DFT results

| Compound | Space group | System | Method | Remark | Incompressibility [GPa] | measured |
|---|---|---|---|---|---|---|
| Ru₂CuNiAl₄ | P4mm | - | r²SCAN | - | 181 | - |
| CuNi3S4 | P-43m | - | PET-OMat-S (machine-learned potential) | - | 41 | - |
| Cu₂HgAl₂S₅ | Cm | - | MACE-MPA-0 (machine-learned potential) | - | 67 | - |
| Ba₂Cd₂AsSbF₂ | P4mm | lattice parameters set to Ba₂Zn₂AsSbF₂ values | GGA-PBEsol | - | 68 | - |
| ordered GaAs₀.₂Sb₀.₈ | I4̄ | lattice parameters set to In₅AsSb₄ values | r²SCAN | - | 18 | - |
| NbFeAs | P6̄2m | - | SevenNet-0 (machine-learned potential) | not the ground state | 206 | - |
| Ta₈Mo | I4/mmm | - | GGA-PBEsol | - | 214 | - |
| In₃GaTe₂Se₂ | R3m | - | PET-OMat-S+D3(BJ) (machine-learned potential) | - | 27 | - |
| Sc4Pd4SnPb | P4/mbm | - | MACE-MPA-0 (machine-learned potential) | - | 86 | - |
| Co₄AgRu₅ | P4/mmm | - | GGA-PBEsol | - | 266 | - |
| Co₄ZnSi₃ | R3 | - | SevenNet-l3i5 (machine-learned potential) | - | 201 | - |
| Ti₈Fe₆CoIr | I4/mmm | - | GGA-PBEsol | - | 209 | - |
| Y₂NiZn | P4/mmm | - | SevenNet-l3i5 (machine-learned potential) | - | 67 | - |
| Ag₁₀Au₂In₃Bi | Pmmm | - | MACE-MPA-0 (machine-learned potential) | - | 72 | - |
| Hf₂ZrTiN₄ | Pmmm | - | HSE12s | - | 292 | - |
| RhNiAl | P3m1 | - | r²SCAN | doubtful | 175 | - |
| Ga₂Al₂B₃P₇ | R3m | - | MACE-MPA-0 (machine-learned potential) | - | 100 | - |
| Mo₃Mg | Pm3̄n | lattice parameters set to Mo₃Zn values | GGA-PBEsol | - | 253 | - |
| Ti4W5 | P-3m1 | - | PET-OMAD-S (machine-learned potential) | - | 186 | - |
| TaF₃Br | C2/m | - | r²SCAN+D3(BJ) | - | 17 | - |
| ZrRu2N | P4/nmm | - | HSE | doubtful: the cell is unstable against strain in DFT | 278 | - |
| TaMoSi | Pnma | - | PET-OMat-S (machine-learned potential) | - | 220 | - |
| Fe₅Co₂ | C2/m | - | EAM (force field) | - | 180 | - |
| Ca₂LuNi₇P₃ | I4̄m2 | - | MACE-MPA-0 (machine-learned potential) | - | 115 | - |
| HfCdMg₂ | P4/mmm | - | BEEF-vdW | - | 64 | - |
| gamma′-Ni3Al | Pm-3m | - | r²SCAN | - | 203 | bulk modulus 174.3 GPa (γ') |
| Ti2Mo5Co | Pmmm | - | GGA-PBEsol | - | 231 | - |
| SrMgGe4 | P6/mmm | - | GGA-PBEsol | - | 49 | - |
| Mg₃La₃CoPd₂ | P6̄2m | - | PET-OMat-S (machine-learned potential) | - | 56 | - |
| HfCrAl₆ | P4/mmm | - | PET-OMat-S (machine-learned potential) | - | 103 | - |
| Ba5Sn | P4/mmm | on the lattice of Ba5Ga | r²SCAN | - | 12 | - |
| LaMnSbO₆ | P312 | - | rVV10+U | - | 134 | - |